With PBEsol, we obtain for TiGeSi2N4O2 (P1) a formation energy of -1.49 eV per atom.
Calculations on a neutral missing aluminum atom ($\mathrm{v_{Al}}$) (next to 2 As and 2 P) in Al$_2$In$_2$P$_3$As (Amm2) (32-atom cell, from the pure elements) with MACE-MPA-0 (machine-learned potential) yield a formation energy of 3.40 eV.
With LDA, we obtain for lead replacing indium ($\mathrm{Pb_{In}}$) in thortveitite-type In$_2$Ge$_2$O$_7$ (1 in 6) (remark: doubtful: it includes the strain energy of another functional's geometry) a substitution energy E$_{sub}$ of 2.07 eV.
Calculations on Rh$_2$ZnTi (P4/mmm) with PBE (remark: doubtful: it includes the strain energy of another functional's geometry) yield an E$_{mix}$ (ref. TiRh$_3$ and TiZn$_3$, both Pm-3m) of -247.1 meV atom⁻¹.
In experiments on SnSe (Pnma), the work function is 3.9 eV. With PBEsol, we obtain for the (110) surface of rock-salt SnSe (Fm-3m) (18.9 Å film) a work function Φ of 4.20 eV.
Calculations on the (11-20) face of ZnLi$_2$ (R3m) (10.0 Å film) with PBEsol (remark: doubtful: it includes the strain energy of another functional's geometry) yield a surface energy σ of 0.44 J/m2.
Calculations on silicon replacing aluminum ($\mathrm{Si_{Al}}$) in Al$_2$CuRu (P4/mmm) (1 in 16) with PBEsol yield a density of electronic states g(E) within roughly 0.4 eV on either side of the Fermi level of 0.298 states/eV per atom.
With r2SCAN, we obtain for the (110) face of Mo$_5$As$_4$ (I4/m) (6.8 Å film) a density of electronic states g(E) within roughly 0.2 eV on either side of the Fermi level of 0.774 states/eV per atom.
With rev-vdW-DF2, we obtain for a freestanding sheet of MoSTe (R3m) (2 layers) (remark: doubtful) a work function Φ of 6.07 eV.
Calculations on a (100)-oriented film of MgSiO$_3$ (about 12 Å thick (on the ordered crystal's own axes)) with HSEsol yield an E$_{vac}$ − E$_{CBM}$ of 2.75 eV.
With r2SCAN, we obtain for AlZr$_2$Sb (Pmn2$_1$) (remark: doubtful: it includes the strain energy of another functional's geometry) a formation energy of -0.64 eV per atom.
When VO2 (P42/mnm) is measured, the formation enthalpy is -713 kJ/mol (tetragonal). Calculations on rutile VO2 (P42/mnm) with r2SCAN (remark: doubtful: it includes the strain energy of another functional's geometry) yield a formation energy of -2.62 eV per atom.
Calculations on FeSb3 (Im-3) with PBE yield a density of electronic states g(E) within roughly 0.4 eV on either side of the Fermi level of 0.726 states/eV per atom, a spin polarization near E$_F$ of -60.64 % and a largest atomic spin magnetic moment of 0.893 μ_B.
Calculations on sulfur replacing nitrogen ($\mathrm{S_{N}}$) (site 2 of 2) in beta-Ge$_3$N$_4$ (1 in 16) with PBE+D3(BJ) yield a computed largest E$_g$ near the Fermi energy of 1.105 eV and a computed E$_{LUMO}$ − E$_{HOMO}$ of 0.000 eV.
With optB88-vdW, we obtain for WTi3Se5S3 (P3m1) a density of electronic states g(E) within roughly 0.4 eV on either side of the Fermi level of 0.353 states/eV per atom.
Calculations on a neutral indium self-interstitial ($\mathrm{In_{i}}$) in InScSi$_2$O$_7$ (C2) (33-atom cell, from the pure elements) with PBE (remark: doubtful: it includes the strain energy of another functional's geometry) yield a formation energy of 4.83 eV.